With GGA-PBEsol, we obtain for wurtzite Zn0.67Mg0.33O doped with Zr (2.08% of cation sites), charge-compensated by cation vacancies (2.08% of cation sites) (zero pressure, one Zn30Mg16ZrO48 SQS) (remark: the same calculation in r2SCAN+rVV10 missed its lab check) a high-frequency dielectric constant perpendicular to the c axis of 4.06 and an ε∞,∥ of 4.17.
With detailed balance with unit sticking on r2SCAN+rVV10//rev-vdW-DF2, we obtain for cod adsorbed on Rh(111) (cod: 1,5-cyclooctadiene) (remark: the same calculation in rev-vdW-DF2 missed its lab check on binding energies; the slab's lower magnetic state isn't used) a log₁₀ of the desorption rate coefficient in s⁻¹ at 200 °C of -9.0, a log₁₀ of the desorption rate coefficient in s⁻¹ at 300 °C of -4.1 and a log₁₀ of the desorption rate coefficient in s⁻¹ at 400 °C of -0.8.
Calculations on the insertion WF6(g) + SiF2(g) → W(SiF3)F5(g) with r2SCAN-D4//ωB97X-D3(BJ) (ωB97X-V for some structures) (remark: the same calculation in ωB97M-V missed its lab check on activation energies) yield a singlet TS enthalpy relative to isolated reactants (T = 298 K) of 40.0 kJ mol⁻¹.
Calculations on gaseous Fe(CO)2 (name: dicarbonyliron) with CCSD(T)//ωB97X-D3(BJ) (remark: not checked against measurements; spin-contaminated) yield a VEA of 0.66 eV.
With r2SCAN on r2SCAN+rVV10 geometries, we obtain for one CH4 molecule in hydrogenated amorphous silicon, with 10% H (modelled as H12Si108) (at one cell's bottleneck, in a ring of 11 Si atoms, centred 2.05 Å from the nearest atom of the undisturbed glass, closest contact H to Si 1.78 Å) (remark: not checked against measurements; a learned potential made the glass; bonds of the glass change; a lower path may be missing) a gas permeation barrier, taken as the maximum insertion energy along the easiest path through the glass with respect to the free gas of 5.33 eV and an activation energy for diffusion, from the most stable site to the top of the easiest path through the glass of 5.20 eV.
With r2SCAN+rVV10, we obtain for zinc blende Al0.75Sc0.25N doped with Ti on 18.8% of cation sites, charge-compensated by cation vacancies on 6.25% of cation sites (zero pressure, one Al24Sc12Ti9N48 SQS) a mean Bader net atomic charge on aluminum of 2.48 e, a mean Bader net atomic charge on scandium of 1.89 e, a mean Bader net atomic charge on titanium of 2.01 e and a mean Bader net atomic charge on nitrogen of -2.09 e.
With HSE06 ΔSCF, we obtain for the mean line of the regular O atoms inside the β-Ga2O3 in a stack of a-Al2O3 on (-201)-oriented β-Ga2O3 (remark: one small model of the interface; the glass has partly ordered) a core-level O 1s binding energy (from the valence band maximum of β-Ga2O3, calibrated to one measured line) of 527.69 eV.
Calculations on substitutional Gd on the Hf site at the 90° head-to-tail (011) domain wall of orthorhombic Pca2_1 HfO2 (b–c twin boundary via (a,c,b), defect with q = -1 at (0, 0, 0) in nonpolar parent coordinates, areal defect density 1/(74 Å²), boundary migrates with O remaining in the same cation tetrahedron) with r2SCAN on r2SCAN+rVV10 geometries (remark: not checked against measurements) yield an energy barrier for moving the defect-free domain wall over the same wall area of 0.064 eV.
Calculations on atomic H adsorbed on bare Ge(100), with buckled dimers (p(2×2)) (coverage 0.78 per nm²) with ωB97M-V//r2SCAN+rVV10 (remark: the same calculation in r2SCAN+rVV10 missed its lab check) yield an adsorption energy E_ads (negative = exothermic) of -2.80 eV and an adsorption energy relative to ½ H2 of -0.44 eV.
Calculations on one Cl2 molecule in organosilicate glass (SiCOH) with CH2 as a quarter of its bridges (modelled as Si32C16O48H32) with r2SCAN+rVV10 (remark: not checked against measurements; the glass is a bond-switching model; for the intact gas, which may also react with the glass) yield an E(host + gas) − E(host) − E(free gas) at the most stable site (median of 5 cells) of -0.55 eV and a dissolution energy at the most favorable site including zero-point energy (referenced to the free gas, negative for binding, median across 5 cells) of -0.52 eV.
Calculations on AlEt3 adsorbed on bare cubic TaN(100), distorted (coverage 0.65 × 10¹⁴ cm⁻², molecular state) with r2SCAN+rVV10 (remark: this method missed its lab check; the thin slab distorts; counts from the monomer, though the vapour can be largely dimers; the surface is metastable, as it has a lower form) yield an adsorption energy E_ads (negative = exothermic) of -2.65 eV.
With ωB97X-D3(BJ), we obtain for gaseous AsCl2(OEt)⁻ (doublet, anion of: dichloro(ethoxy)arsine) an As partial atomic charge (Hirshfeld) of 0.18 e, a Hirshfeld charge on each Cl atom of -0.46 e, a net charge on the OC2H5 ligand from Hirshfeld population analysis of -0.26 e, an As Hirshfeld spin population of 0.78, a Hirshfeld atomic spin population of each Cl of 0.07 and a Hirshfeld (stockholder) spin population on the OCH₂CH₃ ligand of 0.08.
With DFT-LDA, we obtain for wurtzite AlN with Mg on 12.5% of the cation sites and Zr on 12.5% of the cation sites, with the dopants filling adjacent basal planes in turn (stress-free, Al36Mg6Zr6N48 cell) (remark: the same calculation in r2SCAN+rVV10 missed its lab check) a high-frequency dielectric constant perpendicular to the c axis of 5.24 and an ε∞,∥ of 5.24.
With harmonic transition-state theory on optB88-vdW//rev-vdW-DF2, we obtain for the surface reaction SiF2N(CH3)2_ads → N(CH3)2_ads + SiF2_ads at the Co/Si-terminated (100) surface of CoSi (remark: the same calculation in rev-vdW-DF2 missed its lab check on barriers) a log10 kf(200 °C) in s⁻¹ of 4.5, a log10 kf(300 °C) in s⁻¹ of 6.1, a log10 kf(400 °C) in s⁻¹ of 7.2 and a log10 of the backward rate constant in site⁻¹ s⁻¹ at 300 °C and unit coverages of 10.3.
With r2SCAN+rVV10, we obtain for the reaction Hthd → thd* + H* (by O-H scission, opening one of the surface's Si-O bonds; Hthd = 2,2,6,6-tetramethyl-3,5-heptanedione (enol)) on methylated a-SiO2 (SiOCH model) with 2.8 Si-CH3 and 1.4 OH per nm² (1.45 nm² periodic slab model) (remark: one patch of a glass that a learned potential made; the slab may have a lower form) a dTS(H–O) of the bond formed in the reaction of 0.97 Å, a dTS(O–Si) of the bond formed in the reaction of 1.65 Å, a dTS(O–H) of the bond cleaved in the reaction of 2.97 Å, a dTS(O–Si) of the bond cleaved in the reaction of 2.46 Å and a lower bound for the imaginary normal-mode frequency of the first-order saddle point of 84 cm-1.
With r²SCAN, we obtain for m-phase HfO2 (P21/c) with a carbon content of 12.5% of all cations (zero pressure, one Hf28C4O64 SQS) a mean strain-clamped static permittivity, electronic plus ionic of 16.3, a smallest principal component of the clamped static dielectric tensor of 14.3, a middle eigenvalue of the static dielectric tensor at fixed strain of 16.4 and a maximum principal value of the clamped static dielectric tensor (constant strain) of 18.1.
Calculations on an In atom (bonded to 6 O; 3.78 Å from the defect) at an O vacancy holding two H (charge +2; as one H on metal and a hydroxyl; the missing O was bonded to 1 In and 2 Ga; nearest metals In at 2.0 Å, Ga at 2.2 Å, Ga at 2.2 Å, Ga at 3.2 Å and In at 3.3 Å) in In-Ga-O in the amorphous phase (In:Ga at. ratio 1:1) with r²SCAN (remark: not checked against measurements; a learned potential made the glass; the structure isn't a minimum in HSE06; without the cell's charged background, about 0.2 eV higher per unit of positive charge; with the core hole its sign may differ) yield a ΔEB(In 1s, initial state) with respect to the pristine-film In average of -0.04 eV and an initial-state indium 1s core-electron binding energy minus that of the same atom without the defect of 0.14 eV.
With r²SCAN, we obtain for an O atom (bonded to 2 In and 1 Ga; 2.87 Å from the defect) at an O vacancy holding two H (charge 0; as two H on metals; the missing O was bonded to 2 In and 2 Zn; nearest metals Zn at 2.1 Å, In at 2.2 Å, Zn at 2.6 Å, In at 3.2 Å and Ga at 3.4 Å) in low-density amorphous InGaZnO4 (5.24 g/cm³) (remark: not checked against measurements; a learned potential made the glass; includes a lasting rearrangement of the glass; with the core hole its sign may differ) a ΔEB(O 1s, initial state) with respect to the pristine-film O average of 0.32 eV and an initial-state oxygen 1s core-electron binding energy minus that of the same atom without the defect of 0.05 eV.
Calculations on the gas-phase dissociation MoO(Me-amd)2 → MoO(Me-amd) + Me-amd (Me-amd: N,N'-dimethylacetamidinato) with PBE0-D3(BJ)//ωB97X-D3(BJ) (remark: not checked against measurements) yield a bond dissociation energy at 0 K of 4.49 eV.
With ωB97X-D3(BJ), we obtain for gaseous c-C4H2F6⁺ (doublet, rearranged, cation of: 1,1,2,2,3,3-hexafluorocyclobutane) a ZPE correction of 1.718 eV.
Calculations on the gas-phase reaction MoCl5 + Si(OOH)(OSiH3)3 → Mo(OOSi(OSiH3)3)Cl4 + HCl (second reactant: a molecular model of a hydroperoxide; surface modeled: silica) with ωB97M-V//ωB97X-D3(BJ) (remark: not checked against measurements; another of the model's groups binds in the highest saddle, which may lie too low) yield an activation enthalpy ΔH‡ at 298 K for the doublet pathway from isolated reactants of 2.2 kJ mol⁻¹.
With harmonic transition-state theory on RPBE//rev-vdW-DF2, we obtain for the elementary step CHC(C)O* + * → CC(C)O* + H* on Mo(111) a log10 kf(200 °C) in s⁻¹ of -0.3, a log10 kf(300 °C) in s⁻¹ of 2.0, a log10 kf(400 °C) in s⁻¹ of 3.7 and a log10 of the backward rate constant in site⁻¹ s⁻¹ at 300 °C and unit coverages of 5.0.
Calculations on a surface Cl atom (bonded to Al; level with the surface's top heavy atom; one of 7 alike) of chlorinated α-Al2O3(0001), with 5.1 terminal Cl and 5.1 bridging OH per nm² with HSE06 ΔSCF on r2SCAN+rVV10 geometries (remark: its lab check passed, but had no case like this) yield a Cl 2p3/2 ionization potential (IP, relative to vacuum, aligned to one experimental line) of 205.65 eV.
Calculations on a 5-layer stack of BN in Ab Bc Cb Bc Ab stacking (sites lettered from the bottom, anions in capitals) with DFT-LDA (remark: not checked against measurements) yield a VBM relative to the vacuum level above of -6.137 eV and a CBM energy referenced to the top-surface vacuum level of -2.204 eV.
Calculations on the gas-phase dissociation MoO2(OH)2 → MoO2(OH) + OH with PBE0-D3(BJ)//ωB97X-D3(BJ) (remark: not checked against measurements) yield a bond dissociation energy at 0 K of 4.54 eV.
Calculations on interstitial H near the interfaces of the Hf0.5Zr0.5O2/SiO2 stack on Si(001) (2.8 Å into the amorphous SiO2 from interface 3, the second interface of SiO2 with Hf0.5Zr0.5O2, bonded to 1 O at charge +1, bonded to 1 Hf at charge -1) with TASK (remark: one site in one model; the same calculation in HSE06 missed its lab check) yield an ε(+1/-1) − E_VBM, Si of 0.19 eV.
Calculations on m-phase Hf0.5Zr0.5O2 (P21/c) with a cerium content of 6.25% of all cations (zero pressure, one Hf15Zr15Ce2O64 SQS) with r2SCAN+rVV10 yield a cell angle beta of 99.0 degrees and a cell volume normalised by the number of cation sites of 35.16 Å3.
Calculations on the Y-O cleavage reaction in the wet etch of Y silicate by aqueous OH⁻ (model cluster Y(OH)2(H2O)-OSi(OH)3) (reactants plus 3 explicit H2O, etchant conc. 1 M, hydrolysis route) with ωB97M-V/C-PCM//B3LYP-D4 (remark: this method missed its lab check; includes the metal's uptake of water; the metal may hold too few waters; forms with a further bridge, which can be much lower, were left out) yield a relative Gibbs energy of the pre-reactive complex (25 °C, separated reactants as zero) of -108.1 kJ mol⁻¹, a free energy barrier to Y–O bond breaking measured from the isolated reactants at 25 °C of -64.5 kJ mol⁻¹ and a ΔG of the product complex vs. separated reactants (25 °C) of -55.2 kJ mol⁻¹.
Calculations on fluorine at a substitutional site (FSi) in silicon (Si) (charge 0, spin moment 1 μB, F off-site after relaxation, vacancy–interstitial-like geometry, n_def = 1×10^20 cm^-3) with HSE06 (partly with r2SCAN force constants) + T-matrix and Boltzmann transport (remark: the same calculation in r2SCAN missed its lab check; leaves out scattering by the defect's spin or reorientation; rough, as its spin state depends on the k-points; rough, as an atom is too loosely held to be harmonic) yield an average inverse relaxation time for phonon-defect scattering at 1 THz (force-constant change ΔK only) of 0.96 ns⁻¹, an average inverse relaxation time for phonon-defect scattering at 1.5 THz (force-constant change ΔK only) of 12 ns⁻¹, an average inverse relaxation time for phonon-defect scattering at 2 THz (force-constant change ΔK only) of 460 ns⁻¹, an average inverse relaxation time for phonon-defect scattering at 3 THz (force-constant change ΔK only) of 94 ns⁻¹, an average inverse relaxation time for phonon-defect scattering at 4 THz (force-constant change ΔK only) of 150 ns⁻¹ and an average inverse relaxation time for phonon-defect scattering at 6 THz (force-constant change ΔK only) of 170 ns⁻¹.
Calculations on the reaction Ir(MeCp)(cod)* → Ir(cod)* + (MeCp)* on Ir(111) (cod: 1,5-cyclooctadiene) with optB88-vdW//rev-vdW-DF2 (remark: the same calculation in rev-vdW-DF2 missed its lab check; the saddle is mainly another motion than the bond's breaking) yield a transition-state energy relative to the adsorbed reactant of 0.83 eV and a TS energy vs. gas-phase reactant of -0.53 eV.
With rev-vdW-DF2, we obtain for CO on HfN(100) with mixed Hf/N termination (periodic surface cell of 1.03 square nanometres) a Φ at 7.8 adsorbates per nm² of 4.70 eV, an average QTAIM (Bader) charge per adsorbate at 7.8 nm⁻² of -0.31 e, a Φ at 9.7 adsorbates per nm² of 4.93 eV, an average QTAIM (Bader) charge per adsorbate at 9.7 nm⁻² of -0.30 e, a Φ at 10.7 adsorbates per nm² of 5.21 eV and an average QTAIM (Bader) charge per adsorbate at 10.7 nm⁻² of -0.31 e.
Calculations on an In atom (bonded to 5 O; 3.95 Å from the defect) at interstitial H (charge +1; as a hydroxyl; nearest metals Zn at 2.5 Å, In at 2.7 Å, Zn at 2.8 Å, Ga at 3.0 Å and Zn at 3.0 Å) in amorphous In-Ga-Zn oxide (In:Ga:Zn = 1:3:2) with HSE06 on r2SCAN geometries (remark: such values missed their lab check, which had only other elements; a learned potential made the glass) yield a C_Q(¹¹⁵In) of 434 MHz.